DFT results

L12 MnPt3, Nb on the Pt site, 1 of 24 replaced / r2SCAN / N(E) within ~0.4 eV of EF 0.581 states/eV per atom / spin polarisation in the vicinity of the Fermi level 9.37 % / max. atomic spin moment ms 4.147 μ_B
tellurium trioxide (C2/m) / evGW0@r²SCAN / theoretical direct gap Eg,dir 5.684 eV